* low-density a-InGaZnO4 model with ρ = 5.24 g·cm⁻³, O atom (bonded to 2 In and 1 Ga at 1.85 to 2.06 Å), defect-free, melt-quenched sample 2: r²SCAN with semicore states (remark: such values missed their lab check; a learned potential made the glass) C_Q(¹⁷O) 5.13 MHz
* nickel monosilicide (NiSi) (Pnma), (111) face, outer planes as cut: Si/Ni/Ni/Si at depths of 0.0/0.7/1.0/1.7 Å, axes: 5.2 × 3.4 × 5.6 Å: rev-vdW-DF2 (remark: not checked against measurements; the surface reconstructs far from this termination) surface energy σ 1.99 J/m²
* bare Ru(0001), reaction thiophene → C4H3S* + H* (by C-H scission), 1.01 nm² cell: r²SCAN+rVV10 (remark: this method missed its lab check on barriers) activation barrier relative to the adsorbed state 0.82 eV, apparent activation energy relative to the separated reactants -2.13 eV
* silicon (100)-(2×1) with a single hydrogen on each dimer atom, etch step Cl2(g) → Cl (on its neighbour Si) + Cl (on the site's own Si), with the surface's Si-Si (the named bond) parted (the first reaction of Cl2 near the Si-Si dimer bond of (*Si)2(*SiH)SiH), in-plane supercell area: 1.18 nm2: HSE06-D3(BJ)//r²SCAN+rVV10 with a CCSD(T) cluster correction (remark: not checked against measurements) adsorption energy before reaction (negative if bound) -0.20 eV, product energy with respect to the separated reactants -3.52 eV
* gas-phase reaction ZnHI → ZnH + I: ωB97M-V//PBE0-D3(BJ) bond-breaking enthalpy at 298 K 324.6 kJ mol⁻¹, Δ_rG (298 K, 1 bar) 289 kJ mol⁻¹, Δ_rG (500 K, 1 bar) 264 kJ mol⁻¹, Δ_rG (700 K, 1 bar) 240 kJ mol⁻¹
* amorphous HfO2 and amorphous SiO2 between TiN(001) electrodes with 1.7 more O per nm², O atom (bonded to 2 Hf at 1.95 to 1.96 Å with an angle of 156°; 2.7 Å from the defect's centre; 5.2 Å into the amorphous HfO2 from the electrode's outer plane) at an O vacancy (4.5 Å into the amorphous HfO2 from the electrode's outer plane) in a stack: r2SCAN (remark: one small model of the interface; a lower structure may be missing) net atomic charge of O from Bader analysis of the ground state -1.30 e
* bare Mo(110) surface, Mo(C6H6)2 adsorbed on a full inhibitor layer of (dimethylamino)trimethylsilane (bound by SiMe3(NMe2) → SiC5H14N* + ½ H2; 2.0 per nm²), less one molecule per cell,, 1.54 nm² periodic slab model: r²SCAN+rVV10 (remark: not checked against measurements; a structure isn't fully relaxed) non-dissociative adsorption energy (negative if bound) -3.09 eV
* B4 zinc oxide, vacancy on the Zn sublattice neighboring F replacing O, charge 0, spin 1/2, about C1 symmetry, nucleus: Zn with 4 O at 1.94 to 2.00 Å, 2.0 Å from the atom with the most spin, the lower in isotropic coupling's size of 2 such: HSE06 (remark: the isotropic part lacks core polarization) isotropic hyperfine coupling constant of ⁶⁷Zn -18.1 MHz, Zn-67 anisotropic HFCC A_dip (A∥ = A_iso + 2A_dip) -1.68 MHz
* In-Ga-Zn oxide (amorphous, 4:1:1 metal atomic ratio), O atom (bonded to 2 In and 2 Zn; 3.26 Å from the defect) at an O vacancy (charge +2; the missing O was bonded to 3 In and 1 Ga; nearest metals Ga at 1.6 Å, In at 2.1 Å, In at 2.5 Å, In at 2.8 Å and In at 3.3 Å): HSE06 on r²SCAN geometries (remark: such values missed their lab check; a learned potential made the glass) C_Q(¹⁷O) -2.22 MHz
* gas-phase dissociation GaCpCl2⁺ (rearranged) → GaCpCl + Cl⁺: ωB97M-V//ωB97X-D3(BJ) (remark: not checked against measurements) ΔE_diss(0 K) 8.59 eV
* the gas-phase dissociative ionization e⁻ + TiFCl3 → TiCl3 + F⁺ + 2 e⁻: ωB97M-V//ωB97X-D3(BJ) (remark: not checked against measurements) thermodynamic threshold (T = 0 K) 22.69 eV
* interstitial In in OH-containing a-SiO2 at one OH group per six Si, q = +2, average of the lowest-energy sites of the cells: r2SCAN (remark: the glass is a bond-switching model) Bader charge on the In atom 1.51 e, spin moment of the whole cell (N↑ − N↓) 1 Bohr magnetons
* wurtzite AlP, 180° domain wall, (11-20) wall plane, armchair inversion domain boundary, -3% biaxial strain perpendicular to the c axis: HSE06 on r²SCAN+rVV10 geometries (remark: not checked against measurements; small changes of the gap are unreliable) calculated band gap (of a single domain, on the supercell's k-mesh) 2.52 eV, calculated band gap (with the walls, on the supercell's k-mesh) 2.59 eV, valence band maximum relative to that of a single domain -0.04 eV, CBM relative to the single-domain CBM 0.04 eV
* amorphous SiO2 surface with an OH density of 4.1 nm⁻², MoO2Cl2 adsorbed on a full inhibitor layer of hexamethyldisilazane (bound by SiMe3(NHSiMe3) + H* → SiC3H9* + SiC3H11N; 2.8 per nm²), 1.45 nm² periodic slab model: HSE06-D3(BJ)//r²SCAN+rVV10 (remark: not checked against measurements; one patch of a glass that a learned potential made; the slab has a lower form) non-dissociative adsorption energy (negative if bound) -0.55 eV
* RuAl (Pm-3m), in shear on (112) along [-1-11], other stresses relaxed: r2SCAN strain perpendicular to the slip plane at a shear strain of 21% 3.1 %
* Si(CH3)2(CHCH2) adsorbed on θ-CuAl2(001) with Al termination: rev-vdW-DF2 q_Bader(ads) -1.81 e, ΔWF on adsorption, 1.46 nm² per adsorbate -0.05 eV, wavenumber of the stiffest harmonic adsorbate mode 3015 1/cm